compound & space group & system & theory & remark & work function [eV] & experiment \\
\hline
TiRh$_{2}$Al$_{3}$ & - & (110) thin film, slab thickness of about 8 Å, indexed in the ordered cell, Al atoms nearest the surface replaced with Cu & vdW-DF3-opt1 & - & 4.67 & - \\
ScNiC2 & P4/nmm & (100) surface, 8.3 Å film & r²SCAN+rVV10 & - & 3.82 & - \\
NbW$_{2}$S$_{5}$Te & - & neutral S vacancy (site 4 of 5) in a sheet, supercell size: 27 atoms & TASK & doubtful & 4.78 & - \\
Zr$_{3}$Sn & - & (001) thin film, around 10 angstroms thick, outermost tin swapped out for aluminum & HSE06 & - & 4.06 & - \\
(11$\bar{2}$0) Ti$_{6}$GaC surface & #148 & 11.6 Å slab & PBEsol & - & 3.63 & - \\
(100) AuAg$_{5}$Zn$_{6}$ surface & #12 & 20.3 Å slab & r²SCAN & doubtful: the k-mesh, or the interpolation on it, may be too coarse & 4.65 & - \\
(110) FePd$_{2}$Zn surface & #123 & 7.8 Å slab & HSE06 & - & 4.43 & - \\
HfZr$_{2}$Se$_{2}$Te$_{4}$ & #8 & freestanding sheet, 1-layer & rVV10 & - & 4.94 & - \\
(001) PtNiZn$_{3}$ surface & #15 & 4.3 Å slab & r²SCAN & - & 4.62 & - \\
ScGe (scandium monogermanide) & - & (001) thin film, around 10 angstroms thick, outermost scandium swapped out for yttrium & LDA & - & 3.01 & - \\
(110) L10 CoNi surface & - & 6.9 Å slab & TM & - & 4.75 & - \\
PdAu3Al & C2/m & (001) surface, 18.4 Å film & r²SCAN & - & 4.58 & - \\
Pt3Pd2 & - & (110) film, about 8 Å thick ({100} on the underlying cubic axes), with Cu for the outermost Pd & LDA & - & 5.53 & - \\
(100) Co$_{2}$Ni$_{3}$Al$_{2}$ surface & #12 & 11.2 Å slab & r²SCAN & doubtful & 4.25 & - \\
(010) SrRh$_{2}$Bi$_{2}$ surface & #11 & 9.5 Å slab & r²SCAN & doubtful: the cells may differ in a second way, such as a distortion that only some of them made, so their differences needn't come from the stated change & 3.83 & - \\
Hf$_{3}$Si & - & (111) thin film, approximately 7 Å thick & LDA & - & 4.42 & - \\
(11$\bar{2}$0) FeCo$_{2}$Ni surface & #160 & 6.2 Å slab & PBEsol & - & 4.48 & - \\
(100) Th$_{2}$NBiO surface & #119 & 8.1 Å slab & mBEEF & - & 3.00 & - \\
(100) InCu$_{3}$Au$_{4}$Sn$_{4}$ surface & #12 & 19.9 Å slab & r²SCAN+SOC & - & 4.56 & - \\
(001) bct tin surface & #139 & 6.7 Å slab & r²SCAN & doubtful & 4.27 & Sn (white tin, I41/amd): work function 4.4 eV \\
SrZnRhSn2(1 0 0) slab & P4/nmm, #129 & 6.9 Å thick film & WC & - & 3.81 & - \\
(110) Y$_{5}$Pd$_{4}$In surface & #123 & 9.9 Å slab & r²SCAN+SOC & - & 3.24 & - \\
(11$\bar{2}$0) Co$_{3}$Ni$_{2}$Ag surface & #187 & 3.8 Å slab & HISS & doubtful: the cells may be in different spin or electronic states, so their differences needn't come from the stated change & 4.38 & - \\
(110) Mn$_{3}$Co surface & #225 & 6.0 Å slab & r²SCAN & - & 4.27 & - \\